Formula	Space group	Method	Energy barrier for interlayer sliding [meV Å⁻²]	Energy barrier for interlayer sliding at the more resistant gap if two exist [meV Å⁻²]
B2O5Si	P2_1	r²SCAN+rVV10	12.12	12.12